Calculated properties

In5PAs4 (100) surface (space group I4/mmm), 6.0 Å film by hybrid DFT (HSE06) → theoretical band gap 0.00 eV
CaNiGa2 (001) surface (space group Cmcm), 10.3 Å film by DFT (r2SCAN) → theoretical band gap 0.00 eV
Hf4Ru3Ir (100) surface (space group I4/mmm), 11.4 Å film by r²SCAN+rVV10 → theoretical band gap 0.00 eV
MnFe2Ga (110) surface (space group Fm-3m), 6.0 Å film by hybrid DFT (HSE06) (remark: not the ground state) → theoretical band gap 0.00 eV
AuAlS2 (space group P2/c) by HSE03 → theoretical band gap 1.15 eV
Sc3Ru3BP2 (space group P-62m), (10-10) surface, 11.3 Å film by r²SCAN+SOC → theoretical band gap 0.00 eV
Ba2Mg2Ga (010) surface (space group C2/c), 11.1 Å film by hybrid DFT (HSE06) → theoretical band gap 0.00 eV
iron(II) selenate (100) surface (space group Pmn21), 11.9 Å film by hybrid DFT (HSE06) (remark: not the ground state) → theoretical band gap 3.00 eV
Zr5S2 (space group C2/c) by BEEF-vdW → theoretical band gap 0.00 eV
MgTiAu4 (space group P4/mmm) by hybrid DFT (HSE06) → theoretical band gap 0.00 eV
SrGe2As2 (space group R-3m), isolated sheet, 2 layers by hybrid DFT (HSE06) → theoretical band gap 0.46 eV
In2SiS2Se (space group P-1), sheet, 1 layer by HISS → theoretical band gap 2.88 eV
Zn3CdSi4As8 (space group C2) by hybrid DFT (HSE06) → theoretical band gap 1.76 eV
ZrAuIn (11-20) surface (space group P63mc), 9.1 Å film by hybrid DFT (HSE06) → theoretical band gap 0.00 eV
Nb2Rh3Zn (space group P4/mmm), (110) surface, 8.1 Å film by HISS → theoretical band gap 0.00 eV
barium cuprate (space group P3121) by OFR2 → theoretical band gap 0.00 eV